Computed values

crystal & space group & case & theory & remark & result \\
\hline
Al$_5$Pd$_6$ & C2/m & Cd-for-Pd substitution (CdPd) (13-fold site), 1-in-18 replacement & r2SCAN+SOC & doubtful: a label or description may not fit the structure that was computed & density of states within about 0.4 eV of the Fermi level 0.366 states/eV per atom \\
perovskite-type CdGeO$_3$(001) & - & 10.5 Å slab & r2SCAN & - & surface energy 1.07 J/m² \\
Sr2Pd2Ga & Immm & (100) surface, 6.5 Å film & rMGGAC & - & density of states within about 0.2 eV of the Fermi level 0.618 states/eV per atom \\
AuNa$_2$O$_2$Rb(010) & Pnnm & 10.1 Å slab & HSE06 & - & surface energy 0.43 J/m² \\
As$_4$GaIn$_6$P$_3$ & R3m & Ge-for-In substitution (GeIn) (site 3 of 6), doped with 5.56% germanium & r2SCAN+D3(BJ) & doubtful & net spin moment of the cell 0.378 μB; largest spin moment on one atom 0.055 μB \\
CrNaSe$_2$(11-20) & R3m & 3.7 Å slab & LDA & - & net magnetic moment 0.75 μB per atom \\
Al$_5$Ba$_5$Sn & P-6m2 & Ga-for-Al substitution (GaAl) (4-fold site), 1-in-20 replacement & PBEsol & - & substitution energy -0.30 eV \\
B20 RuSi & - & Zn-for-Si substitution (ZnSi), 1-in-16 replacement & PET-OMAD-S+D3(BJ) (machine-learned potential) & - & substitution energy 1.84 eV \\
Mg5Si3 & I4/mcm & Pb substituting for Mg (5-fold site), 1 in 40 & AM05 & doubtful: it includes the strain energy of another functional's geometry & substitution energy 0.68 eV \\
Pt$_3$S$_2$Se$_2$Te$_2$ & P3m1 & As-for-S substitution (AsS) (site 2 of 2), 1-in-8 replacement & PET-MAD-S 1.6 (machine-learned potential) & doubtful: it includes the strain energy of another functional's geometry & substitution energy 0.09 eV \\
SSnTe & Pmc2$_1$ & - & TASK & - & reflectance at 589 nm 31.31 %; refractive index at 589 nm 3.395; extinction coefficient at 589 nm 0.675; refractive index at 193 nm 2.039; extinction coefficient at 193 nm 2.287 \\
C$_3$Mo$_4$N$_5$Ti$_4$ & P3m1 & W-for-Mo substitution (WMo) (site 2 of 4), doped with 8.33% tungsten & SG4 & - & density of states within about 0.4 eV of the Fermi level 0.507 states/eV per atom \\
GaPdRhZn(110) & F-43m & 4.2 Å slab & r2SCAN & - & mean distance to the nearest neighbour 2.567 Å; distance between the film's outermost nuclei 2.434 Å; shortest distance between two atoms 2.537 Å \\
Mo2VSnS8 & Imm2 & - & r2SCAN & - & computed band gap 0.00 eV \\
SiTi(100) & Cmmm & 12.6 Å slab & HSE06 & - & work function 3.86 eV \\
Ir$_7$Ni & Fm-3m & Ru-for-Ir substitution (RuIr) (next to 12 Ir), 1-in-28 replacement & HSE06 & - & density of states within about 0.4 eV of the Fermi level 0.580 states/eV per atom; spin polarisation near the Fermi level -19.65 %; net spin moment of the cell 10.85 μB; largest spin moment on one atom 1.307 μB \\